Computed values

Formula & Symmetry & Case & Theory & Conduction band minimum below the vacuum level [eV] \\
\hline
Bi2MgTe4 & R-3m & atomically thin sheet, thickness 1 layer & GAM & 3.9 \\
ZnMg2O3 & - & slab model of the (001) surface, parent-cubic {100} orientation, thickness of about 13 Å, with replacement of the outermost zinc by cadmium & BLYP & 2.1 \\
double perovskite WCaBa2O6 & Fm-3m & (110) facet, slab thickness = 5.9 Å & HISS+SOC & 1.9 \\
HfSeH2 & R-3m & atomically thin sheet, N = 2 layers & TASK & 4.4 \\
BiAgOSe & P4/nmm & (101) facet, slab thickness = 3.7 Å & r2SCAN+D3(BJ)-ATM & 3.2 \\
Al2In2PSb3 & Cm & (010) facet, slab thickness = 8.7 Å & HSEsol & 3.9 \\
ZnHgCdS3 & P21 & (100) facet, slab thickness = 6.0 Å & DFT-LDA & 4.3 \\
MgZnTe2 & Pna21 & (010) surface, 17.7 Å film & HSE06 hybrid DFT & 3.1 \\
Na2KCsTe2 & P-3m1 & (10-10) facet, slab thickness = 4.6 Å & DFT (PBEsol) & 2.2 \\
InHg2RbTe4 & I222 & (010) facet, slab thickness = 13.2 Å & HISS+SOC & 3.6 \\
Cr2YO6 & P-31m & (11-20) facet, slab thickness = 9.8 Å & HSE12s & 5.1 \\
WSe2 & - & sheet & DFT (PBEsol) & 3.5 \\
CdK2GeO4 & I-4 & (100) facet, slab thickness = 11.8 Å & DFT (PBEsol) & 3.5 \\
Ga3As2Sb & P31m & (10-10) surface, 18.5 Å film & HSE06 hybrid DFT & 3.9 \\
TiGeO4 & - & (100) film, about 9 Å thick (on the ordered crystal's own axes), with Hf for the outermost Ti & HSE06 hybrid DFT & 3.3 \\
AlAg2BO4 & I-4 & (100) facet, slab thickness = 9.6 Å & r2SCAN meta-GGA & 4.2 \\